Relaxed structures from a DFT study of a vacancy of O at the 180° domain wall on (010) in polar orthorhombic (Pca21) HfO2

They can include metastable forms and reference structures, such as a clean host or a free molecule. Learned potentials proposed many of the starting structures, and made any amorphous part.

The defect with the wall at one place (Hf72O143), relaxed in r2SCAN+rVV10:
215
Lattice="5.0761 5.1789 0 -5.0761 5.1789 0 -0.0003 0.0001 44.8924" pbc="T T T"
O -1.312 1.526 0.004
O 1.226 3.75 0.004
O -1.312 4.02 0.005
O 3.764 4.02 0.005
O -3.85 6.244 0.005
O 1.226 6.244 0.005
O -1.312 6.705 0.004
O 1.226 8.929 0.004
Hf 0.03 2.505 1.206
Hf -2.507 5.266 1.206
Hf 2.569 5.266 1.206
Hf 0.03 7.684 1.206
O 1.774 1.875 2.211
O -0.764 5.897 2.211
O 4.312 5.897 2.211
O 1.774 7.054 2.211
O -0.856 3.342 2.809
O -3.394 4.43 2.809
O 1.682 4.43 2.809
O -0.856 8.521 2.809
Hf -2.596 2.743 3.856
Hf 2.48 2.743 3.856
Hf -0.058 5.029 3.856
Hf -0.058 10.207 3.857
O -1.311 1.388 4.817
O -3.849 6.384 4.817
O 1.227 6.384 4.817
O -1.311 6.567 4.817
O 1.228 3.805 5.212
O -1.31 3.967 5.212
O 3.766 3.967 5.212
O 1.228 8.984 5.212
Hf -0.042 2.427 6.173
Hf -2.58 5.345 6.173
Hf 2.496 5.345 6.173
Hf -0.042 7.606 6.173
O 1.802 1.914 7.141
O -0.736 5.858 7.141
O 4.34 5.858 7.141
O 1.802 7.093 7.141
O -0.744 3.27 7.867
O -3.282 4.502 7.867
O 1.794 4.502 7.867
O -0.744 8.449 7.867
Hf -2.59 2.761 8.838
Hf 2.487 2.761 8.838
Hf -0.051 5.012 8.839
Hf -0.051 10.191 8.839
O -1.318 1.366 9.778
O -3.856 6.407 9.778
O 1.22 6.407 9.778
O -1.318 6.545 9.778
O 1.221 3.818 10.202
O -1.318 3.955 10.202
O 3.758 3.955 10.203
O 1.22 8.997 10.202
Hf -0.05 2.422 11.142
Hf -2.588 5.351 11.142
Hf 2.488 5.351 11.142
Hf -0.05 7.601 11.142
O 1.802 1.918 12.108
O -0.736 5.855 12.108
O 4.341 5.855 12.108
O 1.803 7.097 12.107
O -0.735 3.266 12.843
O -3.274 4.508 12.844
O 1.803 4.508 12.844
O -0.734 8.445 12.844
Hf -2.588 2.762 13.809
Hf 2.488 2.762 13.809
Hf -0.05 5.012 13.81
Hf -0.05 10.191 13.81
O -1.317 1.367 14.748
O 1.221 6.408 14.749
O -3.854 6.407 14.753
O -1.318 6.546 14.75
O 1.221 3.815 15.174
O -1.319 3.957 15.171
O 3.759 3.957 15.172
O 1.221 8.997 15.175
Hf -0.054 2.422 16.111
Hf -2.59 5.349 16.115
Hf 2.487 5.351 16.113
Hf -0.051 7.603 16.114
O 1.779 1.903 17.102
O -0.747 5.862 17.082
O 4.33 5.86 17.085
O 1.791 7.092 17.089
O -0.745 3.272 17.801
O -3.274 4.508 17.817
O 1.801 4.499 17.804
O -0.739 8.453 17.807
Hf -2.577 2.756 18.784
Hf 2.501 2.755 18.78
Hf -0.044 5.009 18.771
Hf -0.038 10.2 18.779
O -1.303 1.383 19.74
O 1.229 6.385 19.743
O -1.303 6.553 19.728
O -3.848 6.386 19.795
O 1.228 3.779 20.115
O -1.307 3.99 20.128
O 3.765 3.986 20.122
O 1.221 8.956 20.134
Hf -0.036 2.429 21.12
Hf -2.595 5.333 21.097
Hf 2.473 5.329 21.078
Hf -0.079 7.615 21.087
O 4.186 5.943 22.141
O -0.919 5.955 22.176
O 1.63 6.975 22.174
O -0.793 3.309 22.728
O 1.726 4.37 22.669
O -3.316 4.483 22.724
O -0.797 8.493 22.715
Hf 2.544 2.629 23.687
Hf -2.513 2.66 23.741
Hf 0.032 5.087 23.732
Hf 0.035 10.287 23.72
O -1.309 1.434 24.935
O 1.234 3.638 24.915
O -1.31 4.116 24.932
O 3.757 4.112 24.917
O -3.839 6.337 24.92
O 1.233 6.322 24.925
O -1.314 6.608 24.929
O 1.224 8.827 24.925
Hf -0.111 2.678 26.131
Hf -2.653 5.09 26.133
Hf 2.429 5.08 26.125
Hf -0.129 7.856 26.122
O -1.86 3.306 27.134
O 3.215 3.305 27.137
O 0.677 4.461 27.127
O 0.674 9.645 27.129
O 0.773 1.837 27.73
O -1.769 5.928 27.733
O 3.305 5.927 27.731
O 0.763 7.021 27.729
Hf -0.03 0.152 28.777
Hf -0.027 5.331 28.775
Hf -2.566 7.614 28.783
Hf 2.507 7.614 28.775
O 1.224 3.792 29.737
O -1.313 3.975 29.738
O 3.763 3.975 29.74
O 1.224 8.971 29.738
O -1.315 1.375 30.132
O -3.853 6.392 30.133
O 1.223 6.392 30.132
O -1.314 6.553 30.134
Hf -0.045 2.753 31.093
Hf -2.582 5.013 31.093
Hf 2.494 5.015 31.094
Hf -0.043 7.932 31.094
O -1.887 3.266 32.062
O 3.189 3.267 32.062
O 0.651 4.5 32.062
O 0.651 9.679 32.063
O 0.657 1.91 32.787
O -1.881 5.857 32.787
O 3.196 5.857 32.787
O 0.658 7.088 32.787
Hf -0.036 0.168 33.759
Hf -0.036 5.347 33.759
Hf -2.574 7.599 33.759
Hf 2.502 7.599 33.76
O 1.231 3.813 34.701
O -1.308 3.954 34.701
O 3.769 3.954 34.7
O 1.231 8.992 34.701
O -1.307 1.365 35.122
O -3.846 6.403 35.122
O 1.231 6.403 35.122
O -1.308 6.544 35.122
Hf -0.036 2.758 36.063
Hf -2.574 5.01 36.063
Hf 2.502 5.01 36.063
Hf -0.036 7.936 36.063
O -1.88 3.269 37.036
O 3.196 3.268 37.036
O 0.658 4.499 37.036
O 0.658 9.678 37.036
O 0.651 1.911 37.76
O -1.887 5.857 37.76
O 3.189 5.857 37.76
O 0.651 7.09 37.76
Hf -0.044 0.164 38.729
Hf -0.044 5.343 38.729
Hf -2.582 7.604 38.729
Hf 2.494 7.604 38.729
O 1.223 3.803 39.69
O -1.315 3.965 39.69
O 3.761 3.965 39.69
O 1.223 8.982 39.69
O -1.314 1.387 40.084
O -3.852 6.382 40.084
O 1.224 6.382 40.084
O -1.314 6.565 40.084
Hf -0.029 2.742 41.045
Hf -2.567 5.027 41.045
Hf 2.51 5.027 41.045
Hf -0.028 7.921 41.045
O -1.768 3.341 42.093
O -4.306 4.428 42.093
O 0.77 4.428 42.093
O -1.768 8.52 42.093
O 0.678 1.873 42.69
O -1.861 5.896 42.691
O 3.216 5.896 42.691
O 0.678 7.052 42.691
Hf 2.421 2.505 43.695
Hf -0.117 5.265 43.696
Hf 4.96 5.265 43.695
Hf 2.421 7.683 43.695

The defect with the wall at one place (Hf72O143), relaxed in r2SCAN+rVV10:
215
Lattice="5.0761 5.1789 0 -5.0761 5.1789 0 -0.0003 0.0001 44.8924" pbc="T T T"
O -1.314 1.526 0.005
O 1.224 3.749 0.005
O -1.314 4.02 0.006
O 3.762 4.02 0.006
O -3.852 6.244 0.005
O 1.224 6.244 0.005
O -1.314 6.705 0.004
O 1.224 8.928 0.005
Hf 0.027 2.505 1.207
Hf -2.51 5.266 1.207
Hf 2.567 5.266 1.207
Hf 0.028 7.684 1.207
O 1.772 1.875 2.211
O -0.767 5.897 2.212
O 4.31 5.897 2.212
O 1.772 7.054 2.212
O -0.859 3.342 2.81
O -3.398 4.43 2.809
O 1.679 4.43 2.81
O -0.859 8.521 2.81
Hf -2.599 2.744 3.857
Hf 2.477 2.743 3.857
Hf -0.061 5.029 3.857
Hf -0.061 10.207 3.858
O -1.314 1.388 4.818
O -3.852 6.384 4.818
O 1.224 6.384 4.818
O -1.314 6.567 4.818
O 1.225 3.805 5.213
O -1.313 3.967 5.213
O 3.763 3.967 5.212
O 1.225 8.985 5.212
Hf -0.046 2.428 6.174
Hf -2.584 5.346 6.174
Hf 2.492 5.345 6.174
Hf -0.046 7.606 6.174
O 1.798 1.915 7.142
O -0.74 5.859 7.142
O 4.336 5.859 7.142
O 1.798 7.093 7.142
O -0.747 3.271 7.868
O -3.286 4.502 7.867
O 1.791 4.503 7.868
O -0.747 8.45 7.868
Hf -2.593 2.761 8.84
Hf 2.483 2.761 8.84
Hf -0.055 5.013 8.84
Hf -0.055 10.192 8.84
O -1.321 1.367 9.779
O -3.859 6.407 9.779
O 1.217 6.407 9.779
O -1.321 6.546 9.779
O 1.217 3.819 10.204
O -1.321 3.956 10.203
O 3.755 3.955 10.204
O 1.217 8.998 10.204
Hf -0.053 2.423 11.143
Hf -2.591 5.353 11.143
Hf 2.485 5.352 11.143
Hf -0.053 7.602 11.143
O 1.8 1.92 12.108
O -0.738 5.856 12.109
O 4.339 5.855 12.108
O 1.801 7.099 12.108
O -0.738 3.266 12.845
O -3.276 4.51 12.846
O 1.8 4.51 12.845
O -0.737 8.446 12.845
Hf -2.593 2.764 13.811
Hf 2.484 2.765 13.81
Hf -0.055 5.013 13.812
Hf -0.054 10.192 13.811
O -1.321 1.366 14.746
O 1.216 6.41 14.747
O -1.323 6.546 14.748
O -3.858 6.411 14.752
O 1.217 3.819 15.177
O -1.323 3.956 15.174
O 3.754 3.956 15.174
O 1.217 9.001 15.177
Hf -0.056 2.421 16.113
Hf -2.592 5.354 16.114
Hf 2.485 5.354 16.114
Hf -0.054 7.604 16.113
O 1.787 1.912 17.098
O -0.738 5.856 17.071
O 4.34 5.853 17.076
O 1.8 7.102 17.076
O -0.745 3.267 17.809
O -3.274 4.518 17.822
O 1.8 4.507 17.813
O -0.737 8.45 17.814
Hf -2.598 2.765 18.783
Hf 2.487 2.766 18.788
Hf -0.058 5.005 18.77
Hf -0.048 10.194 18.784
O -1.322 1.365 19.703
O 1.212 6.406 19.711
O -1.32 6.536 19.698
O -3.857 6.409 19.787
O 1.214 3.811 20.138
O -1.324 3.959 20.138
O 3.752 3.963 20.131
O 1.209 8.99 20.145
Hf -0.058 2.42 21.084
Hf -2.579 5.358 21.09
Hf 2.474 5.354 21.061
Hf -0.078 7.597 21.07
O -0.736 5.842 22.044
O 4.316 5.856 22.035
O 1.782 7.078 22.056
O 1.788 4.436 22.733
O -0.74 3.255 22.781
O -3.26 4.527 22.773
O -0.732 8.443 22.771
Hf -2.581 2.748 23.74
Hf 2.492 2.722 23.697
Hf -0.038 5.001 23.74
Hf -0.035 10.207 23.719
O -1.304 1.377 24.693
O -3.834 6.4 24.677
O 1.238 6.378 24.688
O -1.303 6.545 24.687
O 1.236 3.778 25.075
O -1.308 3.972 25.096
O 3.766 3.971 25.07
O 1.229 8.97 25.084
Hf -0.052 2.437 26.047
Hf -2.593 5.33 26.046
Hf 2.489 5.316 26.042
Hf -0.057 7.614 26.04
O 1.684 1.833 27.092
O -0.854 5.926 27.091
O 4.228 5.922 27.088
O 1.686 7.013 27.088
O -0.76 3.299 27.694
O -3.298 4.458 27.69
O 1.774 4.456 27.688
O -0.765 8.482 27.684
Hf -2.509 2.67 28.692
Hf 2.569 2.671 28.695
Hf 0.031 5.089 28.694
Hf 0.033 10.268 28.694
O -1.31 1.425 29.894
O 1.227 3.651 29.896
O -1.312 4.111 29.896
O 3.765 4.11 29.894
O -3.847 6.335 29.894
O 1.229 6.335 29.894
O -1.309 6.605 29.894
O 1.226 8.829 29.895
Hf -0.117 2.672 31.096
Hf -2.654 5.09 31.097
Hf 2.423 5.09 31.096
Hf -0.116 7.85 31.097
O -1.858 3.304 32.103
O 3.218 3.304 32.102
O 0.68 4.459 32.103
O 0.68 9.638 32.103
O 0.772 1.835 32.698
O -1.767 5.928 32.698
O 3.31 5.929 32.698
O 0.772 7.014 32.699
Hf -0.029 0.149 33.747
Hf -0.029 5.328 33.747
Hf -2.568 7.615 33.747
Hf 2.509 7.615 33.747
O 1.223 3.789 34.711
O -1.315 3.976 34.71
O 3.761 3.976 34.71
O 1.223 8.968 34.71
O -1.315 1.376 35.101
O -3.854 6.389 35.1
O 1.222 6.388 35.101
O -1.316 6.555 35.101
Hf -0.044 2.75 36.065
Hf -2.582 5.015 36.065
Hf 2.494 5.015 36.065
Hf -0.044 7.929 36.065
O -1.878 3.272 37.041
O 3.199 3.272 37.041
O 0.66 4.493 37.041
O 0.66 9.672 37.04
O 0.66 1.904 37.752
O -1.879 5.862 37.753
O 3.198 5.862 37.753
O 0.66 7.083 37.753
Hf -0.045 0.161 38.728
Hf -0.045 5.34 38.728
Hf -2.583 7.605 38.728
Hf 2.493 7.605 38.728
O 1.221 3.8 39.692
O -1.317 3.967 39.692
O 3.759 3.967 39.692
O 1.221 8.979 39.692
O -1.316 1.387 40.083
O -3.854 6.38 40.083
O 1.222 6.38 40.083
O -1.316 6.566 40.083
Hf -0.031 2.74 41.046
Hf -2.569 5.027 41.046
Hf 2.507 5.027 41.046
Hf -0.031 7.919 41.046
O -1.768 3.341 42.095
O -4.306 4.426 42.095
O 0.77 4.426 42.095
O -1.767 8.52 42.096
O 0.677 1.871 42.69
O -1.861 5.896 42.69
O 3.215 5.896 42.69
O 0.678 7.05 42.69
Hf 2.419 2.505 43.696
Hf -0.118 5.264 43.697
Hf 4.957 5.264 43.696
Hf 2.419 7.683 43.696
